First-principles data

Within DFT-r2SCAN, CrFe$_2$Ta$_4$Ti [#123] (remark: doubtful) is found to have a density of states within about 0.2 eV of the Fermi energy of 0.582 states/eV per atom, a spin polarization near E$_F$ of 25.95 %, a largest single-site spin moment (m$_{max}$) of 1.409 Bohr magnetons and an orbital magnetic moment of the most magnetic element of 0.030 Bohr magnetons.
Within PBEsol+SOC, CoGeMn$_2$ [#216] (at 16 gigapascals) is found to have a density of states within about 0.2 eV of the Fermi energy of 0.825 states/eV per atom, a largest single-site spin moment (m$_{max}$) of 2.597 Bohr magnetons and a largest magnitude of the atomic orbital moment μ$_L$ of 0.025 Bohr magnetons.
Within DFT-r2SCAN, Rh3CuAl4 [Pmmm] is found to have a density of states within about 0.2 eV of the Fermi energy of 0.384 states/eV per atom.
Within DFT-PBEsol, YOs3B2 [P6/mmm] is found to have a density of states within about 0.2 eV of the Fermi energy of 0.528 states/eV per atom, a polycrystalline shear modulus in the Voigt-Reuss-Hill approximation of 134.2 GPa, a modulus of elasticity (Hill average) of 346.4 GPa, a second-order elastic constant C$_{11}$ of 435.2 GPa, a second-order elastic constant C$_{12}$ of 213.6 GPa and a second-order elastic constant C$_{13}$ of 182.0 GPa.
Within DFT-HSE06, GeSeU [#139] is found to have a density of states within about 0.2 eV of the Fermi energy of 0.153 states/eV per atom, a spin polarization near E$_F$ of 34.55 % and a largest single-site spin moment (m$_{max}$) of 1.941 Bohr magnetons. Measurements on it find an ordered moment of 0.3 μB (UGeTe type, for U).
Within DFT (LDA), W2S3 [P21/m] is found to have a density of states within about 0.2 eV of the Fermi energy of 0.356 states/eV per atom.
Within DFT (LDA), Pt$_2$Se$_3$ [#166] is found to have a density of states within about 0.2 eV of the Fermi energy of 0.511 states/eV per atom.
Within BLYP, AuCdY$_4$Zn$_2$ [#25] is found to have a density of states within about 0.2 eV of the Fermi energy of 0.939 states/eV per atom.
Bi$_4$CdPd$_3$Sr$_2$ [#115] was studied in DFT-HSE06 (remark: doubtful), where its density of states within about 0.2 eV of the Fermi energy equals 0.285 states/eV per atom.
Pd2AuTe6 [P-31m] was studied in HISS+SOC, where its density of states within about 0.2 eV of the Fermi energy equals 0.438 states/eV per atom.
Ca$_2$PtRh$_3$ [#166] (at 7.5 gigapascals) was studied in DFT-r2SCAN, where its density of states within about 0.2 eV of the Fermi energy equals 0.694 states/eV per atom.
CoV$_7$ [#200] (constrained to the Ta$_7$Co lattice) was studied in mBEEF, where its density of states within about 0.2 eV of the Fermi energy equals 1.635 states/eV per atom.
AgCa$_4$GeN$_2$ [#38] was studied in DFT-HSE06, where its density of states within about 0.2 eV of the Fermi energy equals 0.085 states/eV per atom.
AuCuF$_6$K$_2$ [#139] was studied in rSCAN, where its density of states within about 0.2 eV of the Fermi energy equals 0.185 states/eV per atom.
Within rev-vdW-DF2+SOC, FeGeMn [#59] (at 2 gigapascals) is found to have a density of states within about 0.2 eV of the Fermi energy of 0.612 states/eV per atom, a largest single-site spin moment (m$_{max}$) of 2.793 Bohr magnetons and a largest magnitude of the atomic orbital moment μ$_L$ of 0.064 Bohr magnetons.
Within GAM, MoNb$_2$Pt [#123] is found to have a density of states within about 0.2 eV of the Fermi energy of 0.941 states/eV per atom and a ⟨v$_F$⟩ of 3.699 10⁵ m/s.
CSi$_8$Sn [#160] was studied in DFT-PBEsol (remark: doubtful), where its density of states within about 0.2 eV of the Fermi energy equals 0.152 states/eV per atom.
AgAl$_5$Co$_2$Ni$_2$ [#10] (at 2 gigapascals) was studied in DFT-r2SCAN, where its density of states within about 0.2 eV of the Fermi energy equals 0.463 states/eV per atom.
Al$_4$CeGa$_2$Ir [#123] was studied in rVV10 (remark: doubtful: a missing or small moment may come from starting with too little spin, or none), where its density of states within about 0.2 eV of the Fermi energy equals 0.953 states/eV per atom.
B2 CoGa [#221] (at 10 gigapascals) was studied in r2SCAN+SOC, where its density of states within about 0.2 eV of the Fermi energy equals 0.569 states/eV per atom and its ⟨v$_F$⟩ equals 2.797 10⁵ m/s.
SeSnTe [#11] was studied in HSE06+D3(BJ), where its density of states within about 0.2 eV of the Fermi energy equals 0.075 states/eV per atom.
Within DFT-PBEsol, BaIrO$_6$Si [#149] (constrained to the BaIrGeO$_6$ lattice) is found to have a density of states within about 0.2 eV of the Fermi energy of 0.619 states/eV per atom, a spin polarization near E$_F$ of 24.68 % and a largest single-site spin moment (m$_{max}$) of 0.692 Bohr magnetons.
Within BEEF-vdW, Ga$_5$N$_2$PSb$_2$ [#160] (at 10 gigapascals) is found to have a density of states within about 0.2 eV of the Fermi energy of 0.273 states/eV per atom.
Within DFT-HSE06, BaGa$_6$Ru [#123] is found to have a density of states within about 0.2 eV of the Fermi energy of 0.324 states/eV per atom.